First-principles data

rhombohedral perovskite lanthanum aluminate, substitutional Cu on the Al site, most stable geometry for each charge state by hybrid DFT (HSE06) (remark: rough, as the host's stress is far from linear; not checked against measurements) → linear pressure coefficient of ε(-1/-2) − E$_{VBM}$ 40 meV/GPa, d[E$_{C}$ − ε(-1/-2)]/dP -49 meV/GPa
α-quartz silica, complex of substitutional C on the Si site and substitutional F on the O site, most stable geometry for each charge state by hybrid DFT (HSE06) (remark: depends on the cell's size; its two charges lie on unlike sites or axes; not checked against measurements) → linear pressure coefficient of ε(0/-1) − E$_{VBM}$ -218 meV/GPa, d[E$_{C}$ − ε(0/-1)]/dP 323 meV/GPa
monoclinic ordered Hf$_{0.5}$Zr$_{0.5}$O$_{2}$ (space group Pc), Zr vacancy, ordered alloy, ground-state structure in each charge state by hybrid DFT (HSE06) (remark: an unsure charge correction; not checked against measurements) → linear pressure coefficient of ε(-2/-4) − E$_{VBM}$ 15 meV/GPa, d[E$_{C}$ − ε(-2/-4)]/dP -4 meV/GPa